First-principles data

[HSE06//r²SCAN+rVV10] Si(110), with one H on each top Si atom, after adsorbing 3.2 HCl per nm², 1.25 nm² cell (remark: a rebuilt layer, which a real surface needn't reach; r2SCAN+rVV10 missed its lab check on level shifts): shift of the vacuum level from the unmodified surface (against the potential deep in the slab) = 0.50 eV
[RPBE//r²SCAN+rVV10] fluorinated wurtzite ZnO(0001), with 5.6 bridging F per nm², after replacing 3.7 O per nm² by 2 F each, 1.08 nm² cell (remark: the polar slab has an unscreened field): shift of the vacuum level from the unmodified surface (against the potential deep in the slab) = 0.60 eV
[rev-vdW-DF2//r²SCAN+rVV10] Si0.5Ge0.5(100)-(2×1), with one H on each dimer atom, after adsorbing 2.4 HF per nm², 1.23 nm² cell (remark: a rebuilt layer, which a real surface needn't reach; one random arrangement of the alloy; r2SCAN+rVV10 missed its lab check on level shifts): shift of the vacuum level from the unmodified surface (against the potential deep in the slab) = 0.41 eV
[rev-vdW-DF2//r²SCAN+rVV10] originally bare (0001) face of alpha-Al2O3 with 2.9 oxygen atoms removed per square nanometer and 2 Cl put in place of each, surface area of 1.37 nm² per cell: shift of the vacuum level from the unmodified surface (against the potential deep in the slab) = 2.49 eV
[rev-vdW-DF2//r²SCAN+rVV10] initially bare amorphous HfO2, after adsorbing 0.8 HF per nm², 1.20 nm² cell (remark: one patch of a glass that a learned potential made): shift of the vacuum level from the unmodified surface (against the potential deep in the slab) = -0.07 eV
[HSE06//r²SCAN+rVV10] initially clean bixbyite Y2O3(111) with 4.6 O atoms per nm² each replaced by 2 Cl, surface area of 1.94 nm² per cell (remark: a rebuilt layer, which a real surface needn't reach): shift of the vacuum level from the unmodified surface (against the potential deep in the slab) = 1.29 eV
[rev-vdW-DF2//r²SCAN+rVV10] hydroxylated rutile SnO2(110), with 4.7 terminal OH and 4.7 bridging OH per nm², after adsorbing 3.1 HCl per nm², 1.29 nm² cell (remark: sensitive to the slab's thickness): shift of the vacuum level from the unmodified surface (against the potential deep in the slab) = 0.43 eV
[r²SCAN+rVV10] originally adsorbate-free diamond(100) with rows of non-buckled dimers in 2×1 order, with 15.8 O nm⁻² added by adsorption, surface area of 1.01 nm² per cell (remark: a rebuilt layer, which a real surface needn't reach; r2SCAN+rVV10's magnetism here may be an artefact; this method missed its lab check on level shifts): shift of the vacuum level from the unmodified surface (against the potential deep in the slab) = 2.98 eV